{"compound": "Sc3NiSi3", "space_group": "C2/m", "method": "DFT (PBEsol)", "DOS near E_F (about ±0.4 eV) [states/eV per atom]": 0.575}
{"compound": "Ni3SSe2", "space_group": "P3m1", "method": "r2SCAN meta-GGA", "DOS near E_F (about ±0.4 eV) [states/eV per atom]": 0.784}
{"compound": "Hf2ZrNbO8", "space_group": "Pmm2", "system": "-1.5% equibiaxial strain in (001)", "method": "DFT (PBEsol)", "remark": "doubtful", "DOS near E_F (about ±0.4 eV) [states/eV per atom]": 0.265}
{"compound": "ScTaMn4", "space_group": "P-6m2", "method": "DFT (PBE)", "DOS near E_F (about ±0.4 eV) [states/eV per atom]": 1.270}
{"compound": "WReO6", "space_group": "Pmma", "method": "DFT-LDA", "remark": "doubtful", "DOS near E_F (about ±0.4 eV) [states/eV per atom]": 0.212}
{"compound": "Li2Pd2PtSN8", "space_group": "C2/m", "system": "[010], [001] shear strain component = +1.5%", "method": "DFT (PBE)", "DOS near E_F (about ±0.4 eV) [states/eV per atom]": 0.569, "E_strain [meV per atom]": 0.321, "stress in shear [GPa]": 0.636}
{"compound": "WTiNb2O8", "space_group": "Pm", "system": "+1% uniaxial strain along [001], other dimensions held", "method": "WC", "DOS near E_F (about ±0.4 eV) [states/eV per atom]": 0.471}
{"compound": "Nb2CrN3", "space_group": "P-6m2", "method": "rSCAN", "DOS near E_F (about ±0.4 eV) [states/eV per atom]": 0.372, "spin polarization near the Fermi level [%]": 51.76, "max. atomic spin moment m_s [μB]": 2.615}
{"compound": "Cu5NiO8", "space_group": "R-3m", "method": "DFT (PBEsol)", "DOS near E_F (about ±0.4 eV) [states/eV per atom]": 0.916, "max. atomic spin moment m_s [μB]": 0.000}
{"compound": "TeSe", "space_group": "Imma", "method": "DFT-LDA", "DOS near E_F (about ±0.4 eV) [states/eV per atom]": 0.527}
{"compound": "Ga2BiI", "space_group": "P3m1", "method": "rev-vdW-DF2", "DOS near E_F (about ±0.4 eV) [states/eV per atom]": 0.332}
{"compound": "Bi2Pb2O7", "space_group": "Fd-3m", "method": "DFT (PBE)", "remark": "doubtful: the average over energy may be far from the value at the Fermi level itself, and can even change the other way", "DOS near E_F (about ±0.4 eV) [states/eV per atom]": 0.352}
{"compound": "Hf2VN3", "space_group": "P-3m1", "system": "+2.4% equibiaxial strain in (11-20)", "method": "DFT (PBE)", "DOS near E_F (about ±0.4 eV) [states/eV per atom]": 0.480, "E_strain [meV per atom]": 14.20, "mean in-plane normal stress in the tension-positive convention [GPa]": 9.050}
{"compound": "Hf2MoNbO8", "space_group": "Amm2", "method": "DFT (PBEsol)", "DOS near E_F (about ±0.4 eV) [states/eV per atom]": 0.234, "spin polarization near the Fermi level [%]": -89.48, "max. atomic spin moment m_s [μB]": 1.517}
{"compound": "Ti5MoN6", "space_group": "C2/m", "system": "under uniaxial strain of -1.2% in the [001] direction", "method": "DFT (PBEsol)", "DOS near E_F (about ±0.4 eV) [states/eV per atom]": 0.432, "E_strain [meV per atom]": 1.884, "uniaxial stress (tension positive) [GPa]": -5.139}
{"compound": "Ta3Nb4Ru7", "space_group": "P4mm", "system": "+1.5% equibiaxial strain in (001)", "method": "DFT (PBEsol)", "DOS near E_F (about ±0.4 eV) [states/eV per atom]": 0.982}